1. HfSn$_2$S$_5$Se (space group Cm): DFT-LDA calculated band gap 0.4 eV
2. PtAl$_5$ (space group P-3m1), on the lattice of NiAl5: HSE06 hybrid DFT calculated band gap 0.0 eV